Relaxed structures from a DFT study of the ligand transfer F* + Ga(NMe2)3 → NMe2* + GaF(NMe2)2, which hands NMe2 to a top Mg atom (originally bonded to 5 F) on MgF2(110)

They can include metastable forms and reference structures, such as a clean host or a free molecule. Learned potentials proposed many of the starting structures, and made any amorphous part.

A slab (C6F96GaH18Mg48N3), relaxed in r2SCAN+rVV10 with the first 40 atoms held:
172
Lattice="13.0206 0 0 6.5103 12.1487 0 0 0 27.5" pbc="T T F"
F 0.002 -0.001 6
F 6.512 -0.001 6
F 6.512 3.036 6
F 13.023 3.036 6
F 6.512 6.074 6
F 13.022 6.073 6
F 6.512 9.111 6
F 13.022 9.111 6
Mg 6.51 1.518 7.135
Mg 13.02 1.518 7.135
Mg 6.51 4.555 7.135
Mg 13.02 4.555 7.135
Mg 6.51 7.592 7.135
Mg 13.02 7.592 7.135
Mg 6.51 10.629 7.135
Mg 13.02 10.629 7.135
F 2.028 1.517 7.167
F 4.482 1.518 7.162
F 8.538 1.517 7.167
F 10.992 1.518 7.162
F 4.481 4.555 7.162
F 8.538 4.554 7.167
F 10.992 4.554 7.162
F 15.048 4.555 7.167
F 4.481 7.592 7.162
F 8.538 7.591 7.167
F 10.992 7.591 7.162
F 15.048 7.592 7.167
F 8.538 10.629 7.167
F 10.992 10.629 7.162
F 15.048 10.629 7.167
F 17.503 10.629 7.162
Mg 3.255 -0.001 7.346
Mg 9.765 -0.001 7.346
Mg 3.255 3.036 7.346
Mg 9.765 3.036 7.346
Mg 3.255 6.074 7.346
Mg 9.765 6.073 7.346
Mg 9.765 9.11 7.346
Mg 16.275 9.111 7.346
F 0.005 0.001 8.544
F 6.515 0 8.547
F 6.514 3.036 8.546
F 13.026 3.038 8.54
F 6.513 6.073 8.546
F 13.025 6.072 8.541
F 6.516 9.11 8.547
F 13.026 9.109 8.545
F 3.238 0.025 9.26
F 9.751 3.034 9.253
F 3.237 3.056 9.291
F 9.75 6.076 9.253
F 16.258 6.054 9.29
F 9.751 9.113 9.252
F 16.258 9.084 9.26
F 16.261 12.145 9.252
F 5.207 1.515 10.523
F 7.804 1.514 10.541
Mg 9.758 1.512 10.52
F 11.713 1.512 10.496
Mg 6.496 3.034 10.519
Mg 13.01 3.034 10.502
F 5.209 4.554 10.536
F 7.802 4.555 10.541
Mg 9.756 4.555 10.519
F 11.711 4.555 10.491
Mg 6.495 6.075 10.519
Mg 13.009 6.077 10.505
F 5.208 7.595 10.522
F 7.803 7.595 10.542
Mg 9.758 7.598 10.521
F 11.713 7.598 10.497
Mg 6.5 9.111 10.527
Mg 13.013 9.114 10.521
F 7.803 10.629 10.541
Mg 9.762 10.639 10.509
F 11.717 10.63 10.497
F 14.313 10.629 10.542
Mg 16.272 10.619 10.508
F 18.228 10.628 10.496
Mg 13.01 12.147 10.527
Mg 19.523 12.143 10.518
F 1.284 1.518 10.563
Mg 3.248 1.546 10.582
Mg 3.25 4.555 10.646
F 14.301 4.556 10.584
F 14.305 7.591 10.564
Mg 16.269 7.562 10.581
F 9.784 3.032 11.791
F 9.785 6.077 11.791
F 9.781 9.118 11.795
F 16.302 9.134 11.791
F 9.79 12.124 11.792
F 16.293 12.14 11.794
F 3.273 3.025 11.908
F 3.279 6.084 11.907
F 6.488 3.02 12.494
F 12.906 3.029 12.477
F 6.487 6.09 12.494
F 12.902 6.084 12.484
F 6.483 9.126 12.516
F 12.942 9.129 12.506
F 12.992 12.132 12.516
F 19.452 12.126 12.502
Mg 3.239 0 13.693
F 1.967 1.464 13.737
Mg 9.726 3.031 13.694
Mg 9.728 6.078 13.695
F 14.985 7.633 13.726
Mg 9.757 9.118 13.702
Mg 16.254 9.107 13.69
Mg 16.27 12.139 13.701
F 8.525 1.494 13.848
Mg 12.998 1.516 13.848
F 8.521 4.555 13.802
Mg 12.974 4.559 13.794
F 14.976 4.564 13.83
F 8.525 7.613 13.849
F 4.481 1.474 13.938
Mg 6.495 1.507 13.903
F 10.973 1.534 13.937
Mg 3.216 3.018 13.946
Mg 6.493 4.554 13.852
F 10.961 4.553 13.947
Mg 16.242 6.092 13.948
F 4.479 7.636 13.94
Mg 6.496 7.601 13.902
F 10.972 7.578 13.941
Mg 12.997 7.592 13.865
Mg 6.491 10.631 13.936
F 8.517 10.631 13.889
F 10.974 10.628 13.942
Mg 13.001 10.627 13.934
F 15.027 10.628 13.884
F 17.484 10.627 13.941
F 4.489 4.557 13.961
F 6.635 3.046 15.019
F 13.096 3.075 15.007
F 13.072 6.032 15.029
F 6.632 6.061 15.02
F 6.526 0.001 15.077
F 12.998 0.034 15.055
F 6.526 9.107 15.077
F 13.004 9.082 15.058
N 2.978 2.962 16.137
H 15.754 8.285 16.102
H 1.294 1.649 16.21
N 16.002 6.184 16.183
H 14.239 7.389 16.318
H 2.875 0.868 16.382
H 4.969 3.694 16.406
H 5.001 5.529 16.46
C 2.282 1.759 16.637
Ga 15.044 4.566 16.608
H 4.756 7.248 16.6
C 15.289 7.412 16.585
H 4.774 1.981 16.659
C 4.298 2.953 16.818
C 4.313 6.275 16.833
H 12.906 2.661 17.378
H 11.78 4.01 17.489
H 2.2 1.768 17.731
H 15.384 7.598 17.659
H 4.201 3.101 17.903
C 12.681 3.563 17.936
N 13.796 4.494 17.931
H 4.239 6.197 17.925
H 12.675 6.294 18.202
C 13.46 5.691 18.683
H 14.333 6.321 18.835
H 12.438 3.288 18.97
H 13.093 5.401 19.675

A slab (C6F96GaH18Mg48N3), relaxed in r2SCAN+rVV10 with the first 40 atoms held:
172
Lattice="13.0206 0 0 6.5103 12.1487 0 0 0 27.5" pbc="T T F"
F 0.002 -0.001 6
F 6.512 -0.001 6
F 6.512 3.036 6
F 13.023 3.036 6
F 6.512 6.074 6
F 13.022 6.073 6
F 6.512 9.111 6
F 13.022 9.111 6
Mg 6.51 1.518 7.135
Mg 13.02 1.518 7.135
Mg 6.51 4.555 7.135
Mg 13.02 4.555 7.135
Mg 6.51 7.592 7.135
Mg 13.02 7.592 7.135
Mg 6.51 10.629 7.135
Mg 13.02 10.629 7.135
F 2.028 1.517 7.167
F 4.482 1.518 7.162
F 8.538 1.517 7.167
F 10.992 1.518 7.162
F 4.481 4.555 7.162
F 8.538 4.554 7.167
F 10.992 4.554 7.162
F 15.048 4.555 7.167
F 4.481 7.592 7.162
F 8.538 7.591 7.167
F 10.992 7.591 7.162
F 15.048 7.592 7.167
F 8.538 10.629 7.167
F 10.992 10.629 7.162
F 15.048 10.629 7.167
F 17.503 10.629 7.162
Mg 3.255 -0.001 7.346
Mg 9.765 -0.001 7.346
Mg 3.255 3.036 7.346
Mg 9.765 3.036 7.346
Mg 3.255 6.074 7.346
Mg 9.765 6.073 7.346
Mg 9.765 9.11 7.346
Mg 16.275 9.111 7.346
F 6.505 0.001 8.543
F 13.013 3.036 8.546
F 6.507 6.069 8.544
F 13.013 6.072 8.545
F 6.502 9.112 8.548
F 13.013 9.114 8.544
F 19.525 12.147 8.549
F 6.504 3.036 8.55
F 3.273 0.016 9.271
F 3.274 3.037 9.282
F 9.774 3.036 9.258
F 3.276 6.049 9.263
F 9.77 6.071 9.257
F 9.778 9.12 9.257
F 16.291 9.114 9.253
F 16.283 12.147 9.258
Mg 0.011 0 10.532
F 1.298 1.517 10.527
F 7.816 1.519 10.511
Mg 9.772 1.517 10.527
F 11.723 1.511 10.535
Mg 6.517 3.032 10.525
Mg 13.027 3.035 10.522
F 7.814 4.548 10.52
Mg 9.771 4.555 10.527
F 11.723 4.557 10.533
F 14.319 4.555 10.533
Mg 6.52 6.079 10.511
Mg 13.029 6.075 10.522
F 5.223 7.595 10.539
F 7.814 7.599 10.498
Mg 9.768 7.594 10.52
F 11.722 7.591 10.529
F 14.322 7.595 10.496
Mg 16.281 7.589 10.51
Mg 6.518 9.116 10.53
Mg 13.026 9.105 10.521
F 7.813 10.629 10.518
Mg 9.77 10.64 10.539
F 11.73 10.627 10.546
F 14.326 10.624 10.507
Mg 16.281 10.63 10.531
F 18.237 10.633 10.546
Mg 13.028 12.143 10.51
Mg 3.257 1.531 10.594
F 5.226 1.518 10.572
Mg 3.26 4.536 10.603
F 5.23 4.552 10.58
F 9.746 0.004 11.811
F 9.758 3.036 11.808
F 9.741 6.072 11.806
F 16.254 6.119 11.794
F 9.747 9.098 11.797
F 16.281 9.11 11.795
F 9.745 12.133 11.834
F 3.242 3.019 11.882
F 6.62 3.014 12.543
F 12.99 3.026 12.495
F 6.619 6.102 12.489
F 13.006 6.097 12.502
F 6.545 9.119 12.52
F 13.068 9.088 12.502
F 6.536 12.136 12.521
F 13.096 12.137 12.483
F 4.559 4.599 13.611
Mg 9.818 3.033 13.714
Mg 3.267 6.068 13.71
Mg 9.758 6.073 13.716
Mg 9.795 9.11 13.703
Mg 16.312 9.103 13.703
Mg 16.273 12.144 13.723
Mg 3.278 0.008 13.767
F 4.533 1.504 13.833
Mg 6.519 4.566 13.815
F 15.02 4.595 13.767
F 11.044 10.612 13.766
F 2.035 1.525 13.922
Mg 6.519 1.479 13.856
F 11.003 1.492 13.881
Mg 13.047 1.516 13.906
Mg 3.28 3.086 13.934
F 10.995 4.577 13.871
Mg 13.031 4.562 13.872
F 4.516 7.587 13.873
Mg 6.532 7.604 13.912
F 8.554 7.596 13.938
F 11.005 7.58 13.893
Mg 13.04 7.583 13.932
F 15.071 7.607 13.926
Mg 6.539 10.636 13.948
Mg 13.051 10.603 13.877
F 15.072 10.609 13.9
F 17.523 10.636 13.899
F 8.545 1.553 13.965
F 8.538 4.516 13.967
F 8.571 10.614 13.956
F 12.945 3.05 15.025
F 6.511 6.039 15.02
F 13.094 12.133 15.01
F 0.023 0.014 15.078
F 6.282 3.027 15.127
F 13.049 6.054 15.061
F 6.504 9.103 15.075
F 12.996 9.116 15.059
H 4.596 5.418 15.834
H 15.804 5.591 15.944
H 10.657 11.471 15.879
H 2.946 0.681 15.995
N 3.493 3.59 16.059
C 3.679 5.038 16.289
C 3.687 0.085 16.54
H 14.488 3.859 16.625
H 2.002 2.193 16.706
Ga 5.045 2.676 16.806
H 7.1 4.825 16.841
C 2.313 3.219 16.884
N 4.689 0.911 17.147
H 12.592 11.473 17.278
H 9.616 11.666 17.282
H 3.754 5.272 17.358
C 5.641 0.114 17.899
C 7.059 4.509 17.881
H 2.518 3.339 17.956
N 6.021 3.531 18.093
H 8.052 4.119 18.165
H 6.453 0.741 18.268
H 6.888 5.412 18.487
H 11.67 11.787 18.765
C 5.912 3.127 19.476
H 5.121 2.386 19.606
H 6.848 2.685 19.857
H 5.677 3.985 20.124

A slab (C6F96GaH18Mg48N3), relaxed in r2SCAN+rVV10 with the first 40 atoms held:
172
Lattice="13.0206 0 0 6.5103 12.1487 0 0 0 27.5" pbc="T T F"
F 0.002 -0.001 6
F 6.512 -0.001 6
F 6.512 3.036 6
F 13.023 3.036 6
F 6.512 6.074 6
F 13.022 6.073 6
F 6.512 9.111 6
F 13.022 9.111 6
Mg 6.51 1.518 7.135
Mg 13.02 1.518 7.135
Mg 6.51 4.555 7.135
Mg 13.02 4.555 7.135
Mg 6.51 7.592 7.135
Mg 13.02 7.592 7.135
Mg 6.51 10.629 7.135
Mg 13.02 10.629 7.135
F 2.028 1.517 7.167
F 4.482 1.518 7.162
F 8.538 1.517 7.167
F 10.992 1.518 7.162
F 4.481 4.555 7.162
F 8.538 4.554 7.167
F 10.992 4.554 7.162
F 15.048 4.555 7.167
F 4.481 7.592 7.162
F 8.538 7.591 7.167
F 10.992 7.591 7.162
F 15.048 7.592 7.167
F 8.538 10.629 7.167
F 10.992 10.629 7.162
F 15.048 10.629 7.167
F 17.503 10.629 7.162
Mg 3.255 -0.001 7.346
Mg 9.765 -0.001 7.346
Mg 3.255 3.036 7.346
Mg 9.765 3.036 7.346
Mg 3.255 6.074 7.346
Mg 9.765 6.073 7.346
Mg 9.765 9.11 7.346
Mg 16.275 9.111 7.346
F 6.505 0 8.541
F 6.505 3.036 8.548
F 13.014 3.036 8.547
F 6.507 6.07 8.545
F 13.015 6.072 8.545
F 13.013 9.114 8.544
F 6.503 9.112 8.55
F 19.526 12.146 8.551
F 3.27 0.015 9.271
F 3.271 3.037 9.282
F 9.773 3.037 9.258
F 3.272 6.048 9.263
F 9.77 6.073 9.257
F 9.775 9.119 9.258
F 16.29 9.115 9.253
F 16.283 12.147 9.258
Mg 0.011 0 10.535
F 1.298 1.517 10.529
F 7.816 1.516 10.508
Mg 9.771 1.517 10.526
F 11.723 1.51 10.534
Mg 6.517 3.034 10.518
Mg 13.026 3.034 10.524
F 7.814 4.552 10.518
Mg 9.771 4.556 10.528
F 11.722 4.557 10.532
F 14.317 4.554 10.537
Mg 6.519 6.08 10.514
Mg 13.027 6.075 10.521
F 5.222 7.595 10.539
F 7.814 7.6 10.505
Mg 9.767 7.596 10.524
F 11.721 7.592 10.527
F 14.321 7.596 10.501
Mg 16.28 7.589 10.508
Mg 6.516 9.115 10.536
Mg 13.024 9.106 10.521
F 7.812 10.628 10.524
Mg 9.768 10.64 10.539
F 11.727 10.627 10.541
F 14.325 10.623 10.508
Mg 16.281 10.63 10.53
F 18.237 10.633 10.549
Mg 13.027 12.142 10.505
Mg 3.257 1.531 10.593
F 5.226 1.517 10.564
Mg 3.259 4.534 10.605
F 5.229 4.554 10.576
F 9.747 0.004 11.81
F 9.761 3.036 11.806
F 9.744 6.075 11.808
F 16.256 6.119 11.791
F 9.751 9.102 11.805
F 16.281 9.111 11.793
F 9.744 12.132 11.835
F 3.244 3.015 11.885
F 6.619 3.018 12.519
F 12.984 3.021 12.496
F 6.612 6.107 12.496
F 12.996 6.098 12.5
F 6.543 9.116 12.527
F 13.051 9.092 12.504
F 6.539 12.138 12.526
F 13.084 12.128 12.479
F 4.553 4.602 13.62
Mg 9.813 3.034 13.713
F 15.015 4.582 13.745
Mg 3.259 6.068 13.704
Mg 9.756 6.074 13.718
Mg 9.789 9.112 13.712
Mg 16.31 9.104 13.699
Mg 16.272 12.145 13.721
Mg 3.275 0.012 13.765
F 4.528 1.505 13.824
Mg 6.515 1.476 13.833
Mg 6.518 4.57 13.812
F 11.036 10.618 13.802
F 2.036 1.526 13.949
F 11.001 1.495 13.886
Mg 13.046 1.515 13.915
Mg 3.282 3.089 13.944
F 8.535 4.521 13.946
F 10.993 4.578 13.876
Mg 13.027 4.56 13.864
F 4.511 7.587 13.877
Mg 6.526 7.596 13.93
F 8.549 7.596 13.945
F 11.002 7.581 13.903
Mg 13.037 7.584 13.93
F 15.065 7.609 13.909
Mg 13.048 10.603 13.884
F 15.07 10.61 13.893
F 17.52 10.635 13.898
F 8.543 1.552 13.951
Mg 6.534 10.633 13.951
F 8.568 10.62 13.964
F 12.947 3.055 15.028
F 6.497 6.027 15.043
F 13.106 12.14 15.008
F 0.01 0.01 15.083
F 6.282 3.021 15.055
F 13.063 6.051 15.056
F 6.496 9.103 15.082
F 13.004 9.113 15.062
H 4.472 5.547 15.821
H 15.659 5.602 15.827
H 3.123 0.733 16.023
H 10.902 11.592 15.97
N 3.481 3.668 16.102
C 3.551 5.137 16.245
C 3.882 0.193 16.603
H 14.443 3.783 16.601
H 2.112 2.184 16.809
Ga 5.105 2.86 16.804
H 8.035 4.454 16.816
C 2.316 3.245 16.922
H 7.954 2.699 17.084
N 4.816 1.1 17.208
H 3.538 5.449 17.294
H 9.828 11.776 17.36
C 7.718 3.67 17.528
H 12.9 11.847 17.457
N 6.315 3.749 17.871
H 6.126 5.881 17.922
C 5.775 0.397 18.04
H 2.478 3.449 17.988
H 8.335 3.781 18.43
H 6.431 1.115 18.536
C 5.997 4.985 18.552
H 11.77 11.971 18.822
H 4.969 4.97 18.922
H 6.648 5.107 19.428

A slab (C2F95H6Mg48N), relaxed in r2SCAN+rVV10 with the first 40 atoms held:
152
Lattice="13.0206 0 0 6.5103 12.1487 0 0 0 27.5" pbc="T T F"
F 0.002 -0.001 6
F 6.512 -0.001 6
F 6.512 3.036 6
F 13.023 3.036 6
F 6.512 6.074 6
F 13.022 6.073 6
F 6.512 9.111 6
F 13.022 9.111 6
Mg 6.51 1.518 7.135
Mg 13.02 1.518 7.135
Mg 6.51 4.555 7.135
Mg 13.02 4.555 7.135
Mg 6.51 7.592 7.135
Mg 13.02 7.592 7.135
Mg 6.51 10.629 7.135
Mg 13.02 10.629 7.135
F 2.028 1.517 7.167
F 4.482 1.518 7.162
F 8.538 1.517 7.167
F 10.992 1.518 7.162
F 4.481 4.555 7.162
F 8.538 4.554 7.167
F 10.992 4.554 7.162
F 15.048 4.555 7.167
F 4.481 7.592 7.162
F 8.538 7.591 7.167
F 10.992 7.591 7.162
F 15.048 7.592 7.167
F 8.538 10.629 7.167
F 10.992 10.629 7.162
F 15.048 10.629 7.167
F 17.503 10.629 7.162
Mg 3.255 -0.001 7.346
Mg 9.765 -0.001 7.346
Mg 3.255 3.036 7.346
Mg 9.765 3.036 7.346
Mg 3.255 6.074 7.346
Mg 9.765 6.073 7.346
Mg 9.765 9.11 7.346
Mg 16.275 9.111 7.346
F 13.017 0.009 8.533
F 6.518 6.069 8.547
F 6.536 9.117 8.538
F 13.038 9.111 8.547
F 6.517 -0.001 8.55
F 6.526 3.032 8.551
F 13.019 3.025 8.564
F 13.011 6.069 8.556
F 16.238 9.13 9.247
F 3.222 0.015 9.26
F 9.763 0.013 9.262
F 3.212 3.039 9.279
F 9.756 3.035 9.264
F 9.759 6.066 9.264
F 16.24 6.052 9.255
F 9.744 9.101 9.256
F 5.22 7.618 10.448
Mg 6.485 0.004 10.535
F 5.201 1.52 10.505
Mg 9.752 1.524 10.538
Mg 6.492 3.033 10.539
F 5.2 4.535 10.504
F 11.712 4.533 10.542
Mg 9.752 4.554 10.54
Mg 6.476 6.066 10.531
Mg 12.995 6.08 10.543
Mg 9.759 7.584 10.54
F 11.711 7.609 10.496
Mg 16.281 7.607 10.486
Mg 6.516 9.101 10.515
Mg 13.019 9.114 10.525
F 7.802 10.627 10.528
Mg 9.764 10.625 10.514
F 11.717 10.622 10.493
Mg 16.267 10.639 10.53
F 18.22 10.609 10.466
Mg 19.51 12.126 10.476
F 1.264 1.508 10.609
Mg 3.244 1.53 10.573
F 7.799 1.515 10.564
F 11.719 1.526 10.563
Mg 13.014 3.043 10.551
Mg 3.238 4.545 10.609
F 7.797 4.555 10.564
F 14.291 4.557 10.573
F 7.804 7.57 10.558
F 14.314 7.586 10.565
F 14.311 10.647 10.559
F 3.444 6.158 11.745
F 9.794 0.008 11.817
F 9.772 3.035 11.823
F 9.806 6.061 11.824
F 9.754 9.111 11.802
F 16.284 9.121 11.789
F 9.809 12.116 11.791
F 3.254 3.001 11.869
F 19.391 12.021 12.438
F 6.412 0.019 12.524
F 6.457 3.034 12.529
F 6.414 6.06 12.52
F 12.836 6.12 12.514
F 6.478 9.079 12.506
F 12.973 9.138 12.505
F 12.939 3.019 12.667
F 14.984 4.795 13.249
Mg 3.301 6.105 13.643
Mg 3.25 0.002 13.697
Mg 9.732 0 13.729
Mg 12.956 1.35 13.693
F 1.876 1.367 13.666
Mg 9.689 3.044 13.731
Mg 9.823 6.053 13.741
Mg 9.702 9.107 13.713
Mg 16.213 9.114 13.699
F 15.014 7.588 13.831
Mg 6.401 1.537 13.948
F 8.503 1.502 13.884
Mg 2.931 3.095 13.88
Mg 6.426 4.542 13.941
F 8.523 4.589 13.869
F 8.519 7.548 13.87
F 4.466 7.645 13.933
Mg 6.495 7.56 13.932
F 10.958 7.632 13.943
Mg 12.981 7.626 13.898
Mg 6.465 10.552 13.904
F 8.488 10.637 13.867
F 10.948 10.611 13.932
Mg 12.974 10.646 13.93
F 15.002 10.649 13.861
F 17.454 10.612 13.932
F 4.344 1.569 14.021
F 10.982 1.551 13.974
F 4.375 4.528 13.997
Mg 13.159 4.609 13.964
F 11.018 4.467 14.055
F 19.421 12.122 14.986
F 6.458 0.01 15.07
F 6.573 3.041 15.082
F 6.469 6.057 15.076
F 12.923 6.13 15.063
F 6.549 9.079 15.073
F 13.049 9.126 15.059
N 14.506 3.541 15.409
H 15.291 5.535 15.618
H 13.745 1.614 15.964
C 15.037 4.65 16.218
C 14.076 2.554 16.405
H 2.916 4.356 16.778
H 14.303 5.03 16.942
H 13.252 2.932 17.03
H 1.865 2.29 17.105

A molecule (C4FGaH12N2), relaxed in r2SCAN+rVV10:
20
C4FGaH12N2
F 0.788 -0.079 -2.443
Ga 0.249 -0.026 -0.769
N 1.256 1.046 0.257
C 0.993 1.389 1.635
C 2.448 1.674 -0.276
H 0.063 0.94 1.984
H 0.902 2.477 1.761
H 1.8 1.049 2.299
H 3.342 1.373 0.287
H 2.376 2.769 -0.219
H 2.591 1.396 -1.319
N -1.186 -1.057 -0.463
C -1.787 -1.31 0.826
C -1.857 -1.732 -1.555
H -1.222 -0.832 1.626
H -1.817 -2.387 1.041
H -2.82 -0.938 0.872
H -2.904 -1.411 -1.639
H -1.857 -2.82 -1.404
H -1.358 -1.52 -2.5
